Simulation summary

- tetragonal HfFe4Ge6(001) surface (I-42m, no. 121), 8.6 Å film: HISS electron affinity 4.7 eV
- In2Ga3P5 (I-4m2), (100) surface, 7.9 Å film: PBEsol electron affinity 4.1 eV
- cubic ordered Rb0.5K0.5Cl(110) surface (Fm-3m, no. 225), 5.4 Å film: r2SCAN electron affinity 0.8 eV
- In3AlO6 (P-6m2), (11-20) surface, 5.1 Å film: r²SCAN+rVV10 electron affinity 4.5 eV